Calculated properties

Task: estimate the vdW-DF2 result for trigonal Mg7Zn (P3m1).
Answer: near-Fermi-level density of states (DOS, window half-width ≈ 0.4 eV) 0.371 states/eV per atom

Task: estimate the r2SCAN result for a Cd dopant on an Ag site in tetragonal BaMg2AgZn (I4mm) (1 in 9).
Answer: near-Fermi-level density of states (DOS, window half-width ≈ 0.4 eV) 0.639 states/eV per atom

Task: estimate the r2SCAN result for neutral Mn on the Ni site in rhombohedral Mn3Fe3Ni (R3m) (28-atom cell) (remark: doubtful: the cell may not be fully relaxed).
Answer: near-Fermi-level density of states (DOS, window half-width ≈ 0.4 eV) 0.816 states/eV per atom, spin polarization ratio near the Fermi energy -24.29 %, total spin moment per cell 78.51 Bohr magnetons and maximum local spin moment 3.550 Bohr magnetons

Q: What does PBEsol give for an Al dopant on a Cr site in hexagonal BaCrS3 (P6_3/mmc) (1 in 6)?
A: The near-Fermi-level density of states (DOS, window half-width ≈ 0.4 eV) is 0.509 states/eV per atom, the spin polarization ratio near the Fermi energy is 56.94 %, the total spin moment per cell is 7.079 Bohr magnetons and the maximum local spin moment is 1.712 Bohr magnetons.